Simulation summary

r2SCAN+rVV10 gives the reaction WCl4* → WCl3* + Cl* (further dissociation; following WCl5 → WCl4* + Cl*; the grafted W is bonded to four Al of the surface) on unpassivated Al(111) surface (surface supercell of 1.10 nm²) (remark: the saddle may be that of another motion) a W-Cl distance at the transition state (a bond that the reaction breaks) of 4.28 Å and a lower bound on the transition state's imaginary frequency of 60 cm-1.